DFT results

According to r2SCAN+rVV10, BuSH adsorbed on bare monoclinic HfO2(-111) (not dissociated, surface concentration 0.76E14 cm-2) has a shortest S_ads–Hf_surf bond distance of 2.78 angstrom, a shortest S-H···O hydrogen bond length, from adsorbate H to acceptor O of 1.87 angstrom and a largest S-H bond length change upon adsorption of 0.033 angstrom.